DFT results

With DFT (PBEsol), we obtain for Nb₃W₃Ge₂Si (#189) an enthalpy of formation of -0.38 eV/atom. Calculations on Sc2In2C (R-3m) with MACE-MPA-0 (machine-learned potential) yield an enthalpy of formation of -0.46 eV/atom. Calculations on Fe₂Ni₃Pt (#123) with SevenNet-l3i5 (machine-learned potential) yield an enthalpy of formation of -0.09 eV/atom. Calculations on KTlO₂ (#164) with SCAN0 yield a theoretical energy gap of 2.95 eV. Calculations on trigonal lithium niobate with DFT (PBEsol) yield a lowest Γ-point phonon frequency excluding acoustic modes (imaginary reported as negative) of 148.7 1/cm, a mean κ_lat (T = 300 K) of 4.124 W/(m·K), a κ_lat ⊥ c at room temperature of 3.729 W/(m·K), a phonon thermal conductivity along the c-axis at room temperature of 4.913 W/(m·K) and an orientation-averaged phonon thermal conductivity at room temperature for isotopically pure material of 4.130 W/(m·K). Experimentally, LiNbO3 (R3c) has a thermal conductivity of 4.6 W/(m K), a thermal conductivity of 4.5 W/(m K) (single crystal, in the basal plane, 300 K) and a thermal conductivity of 4.4 W/(m K) (single crystal, along c, 300 K). With r2SCAN meta-GGA, we obtain for Y2C3N6 (C2/m) an average electron effective mass of 0.80 mₑ. Calculations on CuCNTe (R3m) with r2SCAN meta-GGA yield a theoretical energy gap of 1.55 eV. With MACE-MPA-0 (machine-learned potential), we obtain for NiAs-type scandium monotelluride (under biaxial strain of +2% in the (112̄0) plane, other dimensions fixed) (remark: without LO-TO splitting) a highest-frequency Γ mode without LO–TO splitting of 155 1/cm.